According to r2SCAN+rVV10, P-3m1 SrMg2Bi2(0001) on Fm-3m Xe(111), fit 2 has an ideal work of separation (W_sep) of 0.137 J m-2, a minimum interfacial distance of 3.61 Å and an interfacial dipole shift of 0.305 eV.

At the r2SCAN+rVV10 level, Fm-3m Pd(111) on P212121 BaGeO3(001) (remark: this method failed a lab check: work of separation) shows an ideal work of separation (W_sep) of 0.983 J m-2.

According to r2SCAN+rVV10, Ca2Sn(100) [Pnma] grown on BAs(110) [F-43m] has an ideal work of separation (W_sep) of 1.08 J m-2, a minimum interfacial distance of 2.49 Å and an interfacial dipole shift of -2.70 eV.

At the r2SCAN+rVV10 level, ScGe(111) [Cmcm] grown on Hf2Si(211) [I4/mcm], coincidence cell 3 shows an ideal work of separation (W_sep) of 2.79 J m-2, a minimum interfacial distance of 2.62 Å and a contact potential difference V_CPD of -0.0675 eV.